First-principles data

According to HSE06 ΔSCF on r²SCAN+rVV10 geometries, a surface Hf atom (bonded to 5 O, and to Cl of the adsorbate; 0.7 Å below the adsorbate-free surface's top heavy atom) beside reacted TaCl5 (split into Cl4Ta (on Hf and O) and Cl (on Hf)) on clean monoclinic HfO2(001) slab (surface coverage 0.95 nm⁻²) (remark: its lab check passed, but had no case like this; the surface is metastable, as it has a lower form; its calibration, in a metal, may not carry over; other products may be lower; less sure for a transition metal in a compound) has a core-level Hf 4f7/2 binding energy (from the vacuum level of the adsorbate-free surface, calibrated to one measured line) of 22.32 eV. According to r²SCAN+rVV10, PH3 adsorbed on α-cristobalite SiO2(101) with 4.9 OCH3 per nm² (non-dissociative adsorption, θ = 0.61 nm⁻²) has a net Bader charge on the adsorbate of 0.01 e and a vacuum level shift on adsorption of 0.08 eV.